## bare Ru(0001) slab, surface Ru atom (bonded to 9 Ru, and to C of the adsorbate; level with the adsorbate-free surface's top heavy atom; one of 3 alike) beside reacted tricarbonyl(1,3-cyclohexadiene)ruthenium (split into C8H8O2Ru (on Ru) and CO (on Ru)), coverage = 0.99/nm2
r2SCAN on r2SCAN+rVV10 geometries results
remark: other products may be lower
ground-state Bader charge of Ru: 0.08 e
q_Bader(Ru) with the core hole (hole charge included): -0.22 e